| crystal | system | method | theoretical largest energy gap near the Fermi level [eV] | theoretical energy gap between occupied and unoccupied states [eV] |
|---|---|---|---|---|
| Th3P4-type Th3Sb4 | Te on the Sb site, 1 in 16 | DFT-HSE06 | 0.209 | 0.000 |